1. HfEuN₂ [#166]: r2SCAN largest local moment 6.49 μB, μ0M 0.00 T, absolute spin polarisation at the Fermi level 0.00 %, E(lowest non-FM order) − E(FM) -20 meV per magnetic atom